Calculated properties

compound	space group	system	theory	remark	result
GaAl₇N₈	Cm, no. 8	Ru_Ga center, ordered structure, atoms exchanged with the bulk elements	r2SCAN with HSE06 band edges	not checked against measurements	formation energy with the Fermi level at midgap 4.63 eV; energetically most favorable charge state, Fermi level halfway between VBM and CBM 1 e
MgAl₂O₄ spinel	-	As_Mg center, Δμ_i = 0 for all elements, relative to the elemental phases	HSE	not checked against measurements	formation energy with the Fermi level at midgap 6.75 eV; energetically most favorable charge state, Fermi level halfway between VBM and CBM 1 e; formation energy (charge +3, Fermi level at VBM) -2.74 eV; formation energy (charge +1, Fermi level at VBM) 3.16 eV; formation energy (charge 0, Fermi level at VBM) 7.80 eV; formation energy (charge -1, Fermi level at VBM) 13.38 eV
Zn2SnO4	P4122	Sb on Zn's site, on the 4c site with 4 O neighbours at a mean 1.99 Å, with the pure elements as reservoirs	r2SCAN with HSE06 band edges	an unsure finite-size correction; not checked against measurements	formation energy with the Fermi level at midgap 1.12 eV; energetically most favorable charge state, Fermi level halfway between VBM and CBM 3 e
hexagonal GaN	-	Naᵢ center, Δμ_i = 0 for all elements, relative to the elemental phases	HSE	a lower state may be missing; not checked against measurements	formation energy with the Fermi level at midgap 3.09 eV; energetically most favorable charge state, Fermi level halfway between VBM and CBM 1 e; formation energy (charge +1, Fermi level at VBM) 1.48 eV
alpha-Al2O3	R-3c	Ge on Al's site, with the pure elements as reservoirs	HSE	not checked against measurements	formation energy with the Fermi level at midgap 5.01 eV; energetically most favorable charge state, Fermi level halfway between VBM and CBM 1 e; formation energy (charge +1, Fermi level at VBM) 0.95 eV; formation energy (charge -1, Fermi level at VBM) 12.15 eV; formation energy (charge -3, Fermi level at VBM) 27.66 eV
orthorhombic Ta₃N₅	-	Asᵢ center, Δμ_i = 0 for all elements, relative to the elemental phases	rev-vdW-DF2 with HSE06 band edges	a lower state may be missing; not checked against measurements	formation energy with the Fermi level at midgap 1.26 eV; energetically most favorable charge state, Fermi level halfway between VBM and CBM 3 e
PbZrO₃	Pbam, no. 55	Al_Pb center, site 4h, CN = 8 (O), ⟨d⟩ = 2.73 Å, elemental chemical-potential references	rev-vdW-DF2 with HSE06 band edges	not checked against measurements	formation energy with the Fermi level at midgap -2.43 eV; energetically most favorable charge state, Fermi level halfway between VBM and CBM 1 e
m-ZrO₂	-	S_O center, Wyckoff 4e, first shell of 3 Zr + 1 O, mean neighbour distance 2.21 Å, at the chemical-potential limit most favourable to the defect (S: -1.79 eV, O: -4.63 eV, zero = pure element)	r2SCAN with HSE06 band edges	not checked against measurements	formation energy with the Fermi level at midgap 2.08 eV
hexagonal InN	-	Taᵢ center, Δμ_i = 0 for all elements, relative to the elemental phases	rev-vdW-DF2 with HSE06 band edges	an unsure finite-size correction; a lower state may be missing; not checked against measurements	formation energy with the Fermi level at midgap -0.84 eV; energetically most favorable charge state, Fermi level halfway between VBM and CBM 5 e
zinc-blende GeSi	F4̄3m, no. 216	Be_Ge center, Δμ_i = 0 for all elements, relative to the elemental phases	rev-vdW-DF2 with HSE06 band edges	not checked against measurements	formation energy with the Fermi level at midgap 0.95 eV; energetically most favorable charge state, Fermi level halfway between VBM and CBM -2 e
cubic BAs	F4̄3m, no. 216	Liᵢ center, Δμ_i = 0 for all elements, relative to the elemental phases	rev-vdW-DF2 with HSE06 band edges	a lower state may be missing; not checked against measurements	formation energy with the Fermi level at midgap 1.05 eV; energetically most favorable charge state, Fermi level halfway between VBM and CBM 1 e
AlSb	F-43m	In on Al's site, with the pure elements as reservoirs	HSE	not checked against measurements	formation energy with the Fermi level at midgap 0.21 eV; energetically most favorable charge state, Fermi level halfway between VBM and CBM 0.00 e; formation energy (charge 0, Fermi level at VBM) 0.21 eV
molybdenite (MoS₂)	P6₃/mmc, no. 194	Sb_Mo center, Δμ_i = 0 for all elements, relative to the elemental phases	rev-vdW-DF2 with HSE06 band edges	not checked against measurements	formation energy with the Fermi level at midgap 5.07 eV; energetically most favorable charge state, Fermi level halfway between VBM and CBM -1 e
YAl₃N₄	Cm, no. 8	B_N center, ordered alloy, 2a site coordinated by 2 Al and 2 Y at an average distance of 1.99 Å, chemical potentials set to those of the pure elements	HSE	not checked against measurements	formation energy with the Fermi level at midgap 3.26 eV; energetically most favorable charge state, Fermi level halfway between VBM and CBM 2 e; formation energy (charge +4, Fermi level at VBM) -2.35 eV; formation energy (charge +2, Fermi level at VBM) -0.48 eV; formation energy (charge +1, Fermi level at VBM) 1.87 eV; formation energy (charge 0, Fermi level at VBM) 4.41 eV
B-Ta₂O₅	-	Clᵢ center, Δμ_i = 0 for all elements, relative to the elemental phases	r2SCAN with HSE06 band edges	a lower state may be missing; not checked against measurements	formation energy with the Fermi level at midgap 3.28 eV; energetically most favorable charge state, Fermi level halfway between VBM and CBM 1 e
α-Si₃N₄	-	Bᵢ center, Δμ_i = 0 for all elements, relative to the elemental phases	rev-vdW-DF2 with HSE06 band edges	a lower state may be missing; the guest may have taken a host atom's site; not checked against measurements	formation energy with the Fermi level at midgap 4.40 eV; energetically most favorable charge state, Fermi level halfway between VBM and CBM 1 e
B-Nb2O5	C2/c	interstitial Ti, with the pure elements as reservoirs	HSE	a lower state may be missing; a hybrid suits this metal reservoir poorly; not checked against measurements	formation energy with the Fermi level at midgap -8.02 eV; energetically most favorable charge state, Fermi level halfway between VBM and CBM 4 e; formation energy (charge +4, Fermi level at VBM) -16.37 eV; formation energy (charge +3, Fermi level at VBM) -13.06 eV; formation energy (charge +2, Fermi level at VBM) -9.29 eV
As₂Se₃	C2/m, no. 12	Cuᵢ center, Δμ_i = 0 for all elements, relative to the elemental phases	rev-vdW-DF2 with HSE06 band edges	a lower state may be missing; not checked against measurements	formation energy with the Fermi level at midgap 0.44 eV; energetically most favorable charge state, Fermi level halfway between VBM and CBM 1 e
sphalerite ZnSe	-	S_Se center, Δμ_i = 0 for all elements, relative to the elemental phases	rev-vdW-DF2 with HSE06 band edges	not checked against measurements	formation energy with the Fermi level at midgap -0.30 eV; energetically most favorable charge state, Fermi level halfway between VBM and CBM 0.00 e
HfO2	Pca21	Ta on Hf's site, with the pure elements as reservoirs	HSE	a hybrid suits this metal reservoir poorly; not checked against measurements	formation energy with the Fermi level at midgap 1.82 eV; energetically most favorable charge state, Fermi level halfway between VBM and CBM 1 e; formation energy (charge +1, Fermi level at VBM) -1.22 eV; formation energy (charge 0, Fermi level at VBM) 3.46 eV; formation energy (charge -1, Fermi level at VBM) 8.63 eV; formation energy (charge -3, Fermi level at VBM) 19.26 eV
rhombohedral Sb₂Te₃	R3̄m, no. 166	Si_Te center, site 3a, first shell 6 × Sb at 3.17 Å on average, μ_i = μ_i(elemental)	HSE	an unsure finite-size correction; not checked against measurements	formation energy with the Fermi level at midgap 1.26 eV; energetically most favorable charge state, Fermi level halfway between VBM and CBM -2 e; formation energy (charge -2, Fermi level at VBM) 1.70 eV
bixbyite Sc₂O₃	-	W_Sc center, site 8a, first shell 6 × O at 2.12 Å on average, μ_i = μ_i(elemental)	HSE	a hybrid suits this metal reservoir poorly; not checked against measurements	formation energy with the Fermi level at midgap 4.82 eV; energetically most favorable charge state, Fermi level halfway between VBM and CBM 2 e; formation energy (charge +3, Fermi level at VBM) -3.59 eV; formation energy (charge +2, Fermi level at VBM) -0.89 eV; formation energy (charge +1, Fermi level at VBM) 2.56 eV; formation energy (charge 0, Fermi level at VBM) 6.59 eV
1T-HfS2	P-3m1	W on Hf's site, with the pure elements as reservoirs	HSE	a hybrid suits this metal reservoir poorly; not checked against measurements	formation energy with the Fermi level at midgap 4.42 eV; energetically most favorable charge state, Fermi level halfway between VBM and CBM 0.00 e; formation energy (charge +2, Fermi level at VBM) 3.35 eV; formation energy (charge +1, Fermi level at VBM) 3.71 eV; formation energy (charge 0, Fermi level at VBM) 4.42 eV; formation energy (charge -1, Fermi level at VBM) 5.53 eV
sinoite (Si₂ON₂)	-	Ti_Si center, Δμ_i = 0 for all elements, relative to the elemental phases	rev-vdW-DF2 with HSE06 band edges	not checked against measurements	formation energy with the Fermi level at midgap 0.12 eV; energetically most favorable charge state, Fermi level halfway between VBM and CBM 0.00 e